Calculated properties

Task: estimate the GGA-PBEsol result for the neutral point defect V(W) (site 4 of 4) in ordered W₀.₈₇₅Mo₀.₁₂₅N (P2) (vs. pure elements, 32 atoms/cell).
Answer: E_form -2.17 eV

Task: estimate the PET-OMAD-S (machine-learned potential) result for a neutral Cu vacancy (next to 8 Cu and 4 Rh) in RhPdCu6 (P4/mmm) (32-atom cell, from the pure elements).
Answer: E_form 1.60 eV

Q: What does r2SCAN+rVV10+SOC give for the neutral point defect Hᵢ in La₄Ag₂O (I4/mmm) (vs. pure elements, 35 atoms/cell) (remark: doubtful: it includes the strain energy of another functional's geometry)?
A: The E_form is -0.65 eV.

Q: What does DFT-LDA give for the neutral point defect V(F) (site 5 of 8) in CaZn₃F₈ (Cm) (vs. pure elements, 36 atoms/cell) (remark: doubtful: it includes the strain energy of another functional's geometry)?
A: The E_form is 5.49 eV.

Task: estimate the MACE-MPA-0 (machine-learned potential) result for a neutral O vacancy (site 1 of 8) in HfNb2TiO8 (Pm) (24-atom cell, from the pure elements) (remark: doubtful: it relaxed to a cell whose proportions differ from the given one's by over 8%).
Answer: E_form 5.46 eV

Task: estimate the GGA-PBEsol result for the neutral point defect Agᵢ in Ba₅Ag₂Sn (Fmmm) (vs. pure elements, 32 atoms/cell).
Answer: E_form 0.55 eV

Task: estimate the r²SCAN result for the neutral point defect Hᵢ in LaNiCu₁₁ (P1̄) (vs. pure elements, 26 atoms/cell).
Answer: E_form 0.07 eV

Task: estimate the GGA-PBEsol result for the neutral point defect V(Al) (site 2 of 3) in Sr₂AuAg₃Al₄ (P4̄m2) (vs. pure elements, 30 atoms/cell).
Answer: E_form 1.34 eV